[r²SCAN] copper nickel phosphide (CuNiP) (F4̄3m, No. 216): formation energy = -0.3 eV/atom
[RPA@r²SCAN] SbAlF6 (R-3): formation energy = -3.0 eV/atom
[PBEsol+D3] rubidium sodium zinc selenide (RbNaZnSe₂) (I4̄m2, No. 119): formation energy = -1.0 eV/atom
[PET-MAD-S 1.6 (machine-learned potential)] yttrium molybdenum nitride (YMoN₃) (Ama2, No. 40): formation energy = -1.1 eV/atom